Computed values

- (110) cubic MoMnIrSi surface in F-43m, 4.2 Å thick: vdW-DF (remark: doubtful) work function 4.42 eV
- Zr₂PtGe, (010)-cut slab, around 8 Å in thickness, indices relative to the ordered structure's axes: GGA-PBEsol work function 3.93 eV
- ZrIr₄Sn₆, (001)-cut slab, thickness ≈ 10 Å, indices referred to the ordered cell, Ge substituted for the outermost Sn: r²SCAN work function 4.87 eV
- (110) tetragonal GaSnBi surface in I4mm, 12.2 Å thick: MVS work function 4.04 eV
- (11-20) trigonal In₂GaN₃ surface in P-3m1, 9.6 Å thick: r²SCAN work function 4.77 eV
- (10-11) rhombohedral Sc₄S surface in R-3m, 8.8 Å thick: HSE (remark: doubtful: the cells may differ in a second way, such as a distortion that only some of them made, so their differences needn't come from the stated change) work function 3.65 eV
- (100) orthorhombic MoRu₂Ni surface in Imm2, 5.4 Å thick: r²SCAN+rVV10 work function 4.52 eV
- CaRh2Si2 in I4/mmm, (100) surface, 4.0 Å film: SCAN+rVV10 work function 4.17 eV
- ScGe2 in Cmcm, (100) surface, 3.9 Å film: HSE work function 4.13 eV
- LaAuInGa2 in Imm2, (100) surface, 8.7 Å film: LDA work function 4.18 eV
- (110) monoclinic MoPAs surface in C2/m, 11.8 Å thick: r²SCAN work function 4.80 eV
- (110) tetragonal MgHfNi₂Bi₂ surface in I-42d, 6.5 Å thick: MS1 (remark: doubtful) work function 4.05 eV
- HfZr2Ti2N5 in I4mm, (110) surface, 8.9 Å film: r²SCAN work function 2.05 eV
- (001) monoclinic HfNi₂Te₃ surface in C2/m, 21.3 Å thick: OFR2 work function 4.61 eV
- (10-10) hexagonal YAuSi surface in P-62m, 18.0 Å thick: r²SCAN work function 2.94 eV
- monoclinic NbW₂Mo₂S₁₀ in Cm, 2D form, 1L nanosheet: HSEsol work function 6.14 eV
- WRhPtNi in I-4m2, (100) surface, 7.6 Å film: vdW-DF work function 4.80 eV
- Mg8Ag6Sn in R-3, (10-11) surface, 12.8 Å film: r²SCAN work function 4.02 eV
- (101) tetragonal Ti₂Co₂Pd surface in P4/mbm, 9.3 Å thick: GGA-PBEsol work function 3.96 eV
- (10-11) trigonal Sr₆Pt₂Pd surface in P-31m, 14.1 Å thick: HSE work function 2.56 eV
- (001) orthorhombic Nb₆Mo₅Cu surface in Immm, 20.2 Å thick: r²SCAN work function 4.73 eV
- PtCu2 in I41/amd, (001) surface, 5.6 Å film: optB88-vdW work function 5.35 eV
- (11-20) trigonal HfTaNb surface in P3m1, 7.0 Å thick: r²SCAN work function 4.67 eV
- Sc4Pd2AuIn in R-3m, (11-20) surface, 9.5 Å film: r²SCAN work function 3.65 eV
- Ba2SrCa in P4mm, (110) surface, 10.1 Å film: HISS+SOC work function 2.45 eV
- BaNiSi in P4/nmm, (100) surface, 6.0 Å film: r²SCAN work function 2.63 eV
- (001) tetragonal TaNi₄P₂ surface in P4₂/mnm, 5.2 Å thick: r²SCAN work function 4.76 eV
- Cs2HgBr in Cmcm, (001) surface, 7.7 Å film: r²SCAN work function 1.86 eV
- BaNiGe, (001) film, about 8 Å thick (on the ordered crystal's own axes), with Si for the outermost Ge: GGA-PBEsol work function 4.04 eV
- (11-20) rhombohedral In₂TeSe surface in R-3m, 8.5 Å thick: WC (remark: doubtful) work function 4.32 eV
- monoclinic Ta₂CrSe₆ in C2/m, 2D form, 2L: LDA work function 5.30 eV
- (10-10) hexagonal MgIn₂P₂ surface in P6₃/mmc, 13.6 Å thick: GGA-PBEsol work function 4.92 eV